Q: What does LDA give for Y/Ta-substituted BaZrO3 in the perovskite structure (1 Zr-site Y and 1 Zr-site Ta per 8 f.u.) (stress-free P4/m structure, most stable ordering found, pseudocubic frame with a ≤ b ≤ c) (remark: the same calculation in PBEsol on the r2SCAN+rVV10 structure missed its lab check)?
A: The high-frequency dielectric constant along a is 4.87, the high-frequency dielectric constant along b is 4.87 and the optical dielectric constant along the c axis is 4.95.